ScAu2FeO4 in P-3m1, #164 | PBE (remark: not the ground state) | computed band gap 0.00 eV